We ran PBEsol on HSE06 geometries on interstitial Ta in 4H-SiC in P63mc (4H polytype, charge +2, spin 1/2, about Cs symmetry, nucleus: Si with 4 C at 1.84 to 2.01 Å and 1 Ta at 2.51 Å, 2.51 Å from the atom with the most spin, mean of 2 alike) (remark: the isotropic part lacks core polarization) and found that its isotropic ²⁹Si hyperfine coupling a is 6.39 MHz and its axial ²⁹Si hyperfine coupling b (A∥ = a + 2b) is -1.41 MHz.

We ran binary-encounter-Bethe (BEB) theory on Hartree-Fock orbitals with an ωB97M-V threshold on gaseous ScH(NEtMe)2 (name: bis(ethylmethylamido)hydridoscandium) (remark: not checked against measurements) and found that its total electron-impact ionization cross section at 50 eV is 23.4 Å², its total electron-impact ionization cross section at 70 eV is 24.8 Å², its total electron-impact ionization cross section at 100 eV is 24.2 Å², its total electron-impact ionization cross section at 200 eV is 19.2 Å², its total electron-impact ionization cross section at 500 eV is 11.3 Å² and its total electron-impact ionization cross section at 1000 eV is 6.84 Å².

When the aqueous cleavage of the Si-H bond of Si-H at a corner of a ten-atom cage cut from silicon and capped with H, as on a (111) face (a cluster model of silicon) by water (helped by H3PO4) (3 further explicit waters, etchant at 1 mol/L, associative path) is calculated with LC-ωPBE-D3(BJ)/SMD//B3LYP-D4 (remark: this method missed its lab check), the Gibbs energy of the reactant complex relative to the separated reactants (25 °C) is 20.4 kJ/mol, the Gibbs energy of the intermediate relative to the separated reactants (adduct, 25 °C) is 158.0 kJ/mol, the Gibbs energy of the second transition state relative to the separated reactants (Si-H breaks and 2 H transfers, 25 °C) is 162.6 kJ/mol and the Gibbs energy of the product complex relative to the separated reactants (25 °C) is -15.0 kJ/mol.

We ran DFT-HSE06 on interstitial O near the interface of SiO2 with the ±c faces of 4H-SiC (0.6 Å into the amorphous SiO2 from interface 2, the C face, (000-1), of 4H-SiC against SiO2, bonded to 1 C + 2 Si at charge +2, bonded to 2 Si at charge -2) (remark: one site in one model) and found that its net spin moment (charge state -1) is 1 μB, its length of the O atom's shortest bond, to Si (charge state -1) is 1.601 Å, its intrinsic atomic orbital (IAO) charge of the O atom (charge state -1) is -0.93 e and its largest Hirshfeld spin of one atom, on C (charge state -1) is 0.58 μB.

When a single Cu adatom on Bi-substituted Al(111) (Bi in 1/4 of the top layer) is calculated with transition-state theory on RPBE (remark: not checked against measurements; the search for paths was incomplete; a lower route may have been missed; a lower site may have been missed; the adatom is metastable, as it's lower once it enters or rearranges the surface; the adatom is partly embedded, or the surface buckles under it; the added element's arrangement is assumed; the prefactor is assumed, and may be tenfold off; only a scale, as the barrier is under 3 kT), the rate per path of exchange with a surface atom (25 °C) is 1.7e+12 s⁻¹, the rate per path of exchange with a surface atom (100 °C) is 2.7e+12 s⁻¹, the rate per path of exchange with a surface atom (250 °C) is 5.1e+12 s⁻¹ and the rate per path of exchange with a surface atom (400 °C) is 7.8e+12 s⁻¹.

When Va(Ti) migration in TiSi (titanium monosilicide) in Pnma (self-diffusion, b shortest and a longest axis (b < c < a), element-rich conditions fixed by the pure elements or spontaneous vacancies, secondary phases disregarded) is calculated with DFT-r2SCAN (remark: this method missed its lab check; diffusion in real samples may be far faster), the activation energy of diffusion with equilibrium vacancies (Ti-rich) is 6.97 eV and the activation energy of diffusion with equilibrium vacancies (Si-rich) is 5.36 eV.

When a Zn atom (bonded to 4 O at 1.92 to 2.06 Å) in amorphous GaZnO_x (Ga/Zn = 1/5) (non-defective cell, melt-quench realization 5) is calculated with r2SCAN with semicore states (remark: such values missed their lab check; a learned potential made the glass; the sign means little, as η is near 1), the quadrupole coupling C_Q of ⁶⁷Zn is 27.3 MHz.

We ran B3LYP-D4/C-PCM with no outer waters on the [Cr(NH2OH)2(H2O)4]3+ cation in aqueous media (octahedral, quartet, ligand bound by 2 O on N, protonated at amine N ×2; ligand, in any protonation state: hydroxylamine) and found that its shortest bond length from Cr to the ligand's O on N is 1.919 Å, its longest bond length from Cr to the ligand's O on N is 1.931 Å, its shortest bond length from Cr to water is 2.020 Å and its longest bond length from Cr to water is 2.044 Å.